r²SCAN gives rhombohedral C12 Ge8 Hf3 Nb9 Ti4 [R3m] a compression modulus of 194 GPa.

r²SCAN gives Zr3Au2N2 [R-3m] a compression modulus of 176 GPa.

r²SCAN predicts that ZnSc4Hf(AsO4)6 [Cm] has a compression modulus of 46 GPa.

r²SCAN predicts that trigonal Ag4 Ti5 [P3m1] has a compression modulus of 109 GPa.

r²SCAN gives FeB-type HfSi [Pnma] a compression modulus of 159 GPa.

r²SCAN predicts that monoclinic Al7 H1 N7 Na1 O1 [C2/m] has a compression modulus of 140 GPa.

r2SCAN+D4 predicts that trigonal C1 Lu2 Y1 [P-3m1] has a compression modulus of 65 GPa.

r²SCAN predicts that rhombohedral Ni1 Pt2 Te2 [R-3m] has a compression modulus of 134 GPa.

r²SCAN gives Sc7Al [P-3m1] a compression modulus of 62 GPa.

r2SCAN+rVV10 predicts that hexagonal Bi3 C7 K1 [P6/m] has a compression modulus of 57 GPa.

PBEsol gives Sc2Hg4Zn [P4/mmm] a compression modulus of 75 GPa.

r2SCAN+rVV10 gives NaSr4GaAs2Te3 [C2/c] a compression modulus of 39 GPa.

r²SCAN gives trigonal Al2 P2 S1 Zn1 [P3m1] a compression modulus of 85 GPa.

r2SCAN+U gives orthorhombic Pr2NiO4 [Cmce] a compression modulus of 149 GPa.

r²SCAN gives triclinic Au12 C21 Si2 Ti28 [P-1] a compression modulus of 176 GPa.

r²SCAN gives tetragonal Ba2 F1 Ga1 Hf1 O5 [I4mm] a compression modulus of 143 GPa.

r²SCAN predicts that monoclinic Ag4 As6 Hg1 O24 Pb1 Zn4 [C2] has a compression modulus of 108 GPa.

r2SCAN+rVV10 gives hexagonal Rh2 Sb2 Sn1 [P63/mmc] a compression modulus of 131 GPa.

r2SCAN+rVV10 gives orthorhombic Ag1 Al5 S8 [Pmma] a compression modulus of 94 GPa.

r²SCAN predicts that monoclinic In3 Li2 N15 Zr10 [C2] has a compression modulus of 210 GPa.

r2SCAN+rVV10 predicts that rhombohedral Au1 I12 Li1 Sc6 [R-3] has a compression modulus of 25 GPa.

r2SCAN+rVV10 gives orthorhombic Al1 Os1 Sb1 [Cmce] a compression modulus of 132 GPa.

r²SCAN predicts that BeAl2SiN4 [Pna21] has a compression modulus of 222 GPa.

r²SCAN predicts that rhombohedral Ag14 Ba2 Cu3 [R-3m] has a compression modulus of 78 GPa.